Computed values

At the rev-vdW-DF2 level, the cyclic fragment cyclo[CCHCHCHCH] adsorbed at the Al/Cu-terminated (001) facet of η2-CuAl, with b < c < a shows a closest C(ads)–Al(surf) contact of 1.99 Å, a longest intra-adsorbate C-C bond length of 1.45 Å and a maximum C–H bond distance in the adsorbate of 1.10 Å.